PBEsol gives EuCd2Sb2 [P-3m1] a spin polarisation near the Fermi level of 93.88 % and a largest spin moment on one atom of 6.878 μB.
optB86b-vdW predicts that Mg3SnSSe3 [Cm] has a median energy of the optical transitions of 4.199 eV.
WC predicts that a (111) slab of dimagnesium carbide (Mg2C) [Fm-3m] (film 12.5 angstroms in thickness) (remark: doubtful: it includes the strain energy of another functional's geometry) has a surface energy of 0.94 J/m2.
PBEsol gives SrNiSi3(100) [I4mm] (film 6.2 angstroms in thickness) (remark: doubtful) a density of states within about 0.2 eV of the Fermi level of 0.596 states/eV per atom.
optPBE-vdW gives a neutral vacant Hf site (VHf) in HfTiCu2Ge4 [P4mm] (32-atom host supercell) a density of states within about 0.4 eV of the Fermi level of 0.432 states/eV per atom.
HSE06 predicts that neutral antisite Si on the Sn sublattice (SiSn) (site 3 of 5) in Si7Ge2Sn5 [P1] (relative to the pure elements, supercell of 42 atoms) (remark: doubtful: it includes the strain energy of another functional's geometry) has a formation energy of -0.03 eV.
TASK gives MgCdHg2S4 [I-42m] a hole mass (harmonic mean over directions) of 0.461 m_e.
HSE06 predicts that neutral antisite Ti on the Mo sublattice (TiMo) in TiTaMo2Co12 [P-6m2] (48-atom host supercell) has a density of states within about 0.4 eV of the Fermi level of 0.443 states/eV per atom.
PBEsol gives Nb5V [C2/m] (remark: without LO-TO splitting) a highest zone-center phonon frequency of 206 cm-1.
PET-OMat-S (machine-learned potential) predicts that V3Mo [Cmcm] has a lowest optical phonon at the zone centre (negative if imaginary) of 168.5 cm⁻¹.
PET-OMat-S (machine-learned potential) predicts that Y5PtSe4(100) [I4/mmm] (film 8.0 angstroms in thickness) has a surface energy of 0.88 J/m2.
HSE06 gives TaCo4Al3(100) [I4/mmm] (film 4.1 angstroms in thickness) (remark: doubtful) a work function of 4.71 eV.